Calculated properties

PET-MAD-S 1.6 (machine-learned potential) run on La₂Rh₂PdSi₃ (space group Amm2) finished: frequency of the lowest Γ-point optical mode (negative values denote imaginary frequencies) = 81.51 cm⁻¹